First-principles data

| formula | space group | case | theory | remark | result |
|---|---|---|---|---|---|
| YHf<sub>2</sub>N<sub>3</sub> | P-3m1, #164 | +2% uniaxial strain parallel to [0001] | DFT (PBEsol) | - | volume 12 Å³/atom |
| TaV<sub>3</sub>C<sub>4</sub> | Pm-3m, #221 | - | PBEsol+DMFT | - | largest lasting moment of a d shell in the paramagnet 0.135 μB; largest instantaneous moment of a d shell 1.744 μB; mass enhancement of the quasiparticles 1.200 |
| WTiSi2 | P4mm | on the lattice of WMoSi2 | HSE06 hybrid DFT | - | theoretical band gap 0.0 eV |
| Ti3NbC2N2 | P4mm | - | optB86b-vdW | - | energy of formation -1.3 eV/atom |
| ordered InTe<sub>0.5</sub>S<sub>0.5</sub> | R3m, #160 | - | DFT (PBEsol) | - | density of states within about 0.2 eV of the Fermi level 0.228 states/eV per atom; mean Fermi velocity 6.289 10⁵ m/s |
| La<sub>3</sub>Pt<sub>6</sub>Cu<sub>2</sub>Au | C2/m, #12 | - | r2SCAN meta-GGA | - | volume 19 Å³/atom |
| Pb5Sn2S5Se2 | R3m | - | LC-ωPBE+SOC | - | theoretical band gap 3.4 eV |
| Zn3Al5 | Cmmm | - | PET-OMAD-S (machine-learned potential) | - | shear modulus (Hill average) 29.00 GPa; Young's modulus (Hill average) 76.95 GPa; Poisson's ratio (Hill average) 0.327; longitudinal speed of sound in a polycrystal 5.040 km/s; transverse speed of sound in a polycrystal 2.555 km/s; elastic Debye temperature 342.2 K |
| CoNi3 | I4/mmm | - | r2SCAN meta-GGA | - | lattice constant a 3.467 Å; lattice constant c 7.020 Å; density 9.252 g/cm³; mean distance to the nearest neighbour 2.451 Å |
| LiTl₂AlCl₆ | Fm-3m | - | DFT-LDA | - | theoretical smallest direct gap 3.852 eV |
| nickel perrhenate (NiRe<sub>2</sub>O<sub>8</sub>) | P-3m1, #164 | biaxial ε<sub>∥</sub> = +2%, (0001) plane | HSE06 hybrid DFT | - | largest spin moment on one atom 1.774 μB |
| Ca<sub>3</sub>PBr<sub>3</sub> | Pm-3m, #221 | - | DFT (PBEsol) | - | lowest optical phonon at the zone centre (negative if imaginary) 37.56 cm⁻¹; mean electronic relative permittivity 5.224; mean lattice thermal conductivity at 300 K 1.715 W/(m K); mean lattice thermal conductivity at 300 K with a single isotope of each element 1.733 W/(m K); long-wavelength refractive index (mean over directions) 2.285; birefringence (extraordinary less ordinary index) 0.000 |
| Cs<sub>2</sub>GeCl<sub>5</sub>Br | I4mm, #107 | -0.8% uniaxial strain parallel to [110] | vdW-DF2 | - | volume 32 Å³/atom |
| Pt<sub>2</sub>Ge<sub>2</sub>TeS | P2<sub>1</sub>, #4 | pressure: 5 GPa | PET-OMAD-S (machine-learned potential) | without LO-TO splitting | top optical phonon 309 cm-1 |
| Nb<sub>2</sub>Mo<sub>4</sub>IrPt | Pm, #6 | - | r2SCAN meta-GGA | - | density 12.42 g/cm³; mean distance to the nearest neighbour 2.564 Å; lattice constant a 5.040 Å; lattice constant b 5.025 Å; lattice constant c 5.052 Å; β of the conventional cell 90.48 ° |
| Au<sub>2</sub>Al | Fm-3m, #225 | - | r2SCAN meta-GGA | - | density of states within about 0.2 eV of the Fermi level 0.317 states/eV per atom; mean Fermi velocity 13.72 10⁵ m/s; shear modulus (Hill average) 18.99 GPa; Young's modulus (Hill average) 54.09 GPa; elastic constant C11 138.9 GPa; elastic constant C12 109.8 GPa |
| Ba<sub>4</sub>Se<sub>2</sub>BrCl<sub>3</sub> | Cm, #8 | lattice fixed to that of Sr<sub>4</sub>Se<sub>2</sub>BrCl<sub>3</sub> | r2SCAN meta-GGA | - | lowest optical phonon at the zone centre (negative if imaginary) 33.65 cm⁻¹; mean electronic relative permittivity 3.797; long-wavelength refractive index (mean over directions) 1.949 |
| RbLiCu<sub>2</sub>Br<sub>4</sub> | I222, #23 | - | PET-OMAD-S (machine-learned potential) | - | shear modulus (Hill average) 4.66 GPa; Young's modulus (Hill average) 12.30 GPa; Poisson's ratio (Hill average) 0.321; longitudinal speed of sound in a polycrystal 2.117 km/s; transverse speed of sound in a polycrystal 1.087 km/s; elastic Debye temperature 118.8 K |
| NaRa2O6Br | Fm-3m | -1.5% biaxial strain in the (001) plane | LAK | - | volume 15 Å³/atom |
| ZrSi<sub>3</sub>C<sub>4</sub> | P-4m2, #115 | - | TASK | - | mean electron mass 0.34 m_e |
| Pt<sub>3</sub>Al | R-3m, #166 | - | HSE12s | - | theoretical band gap 0.0 eV |
| SrIn<sub>2</sub>P<sub>2</sub> | R-3m, #166 | - | DFT-LDA | - | energy of formation -0.6 eV/atom |
| In<sub>4</sub>Al<sub>2</sub>P<sub>3</sub>As<sub>3</sub> | P3m1, #156 | pressure: 4 GPa | PET-OMat-S (machine-learned potential) | without LO-TO splitting | top optical phonon 452 cm-1 |
| magnesium carbonate (MgCO<sub>3</sub>) | P321, #150 | +1% uniaxial strain parallel to [0001] | mBJ | - | theoretical band gap 7.3 eV |